Calculated properties

1. cubic MgTiRhAl (space group F4̄3m): mTASK mean electron mass 1.49 electron masses